We ran PET-MAD-S 1.6 (machine-learned potential) on Mg5S4Te (space group R3m) (remark: without LO-TO splitting) and found that its ω_max(Γ) is 406 cm-1. When BiLi2AsF12 (space group P-1) ((001)-plane biaxial strain: +1.6%, cell clamped out of plane) is calculated with B3LYP, the computed direct band gap is 4.959 eV. When PdAuSn2 (space group P-3m1) (+2% uniaxial strain along [0001]) is calculated with LAK, the volume is 23 Å^3/atom. When Pt2Si (space group I4/mmm) (ε_biax = +2.4% in the (110) plane) is calculated with PBEsol, the lowest Γ-point phonon frequency excluding acoustic modes (imaginary reported as negative) is 117.5 cm-1.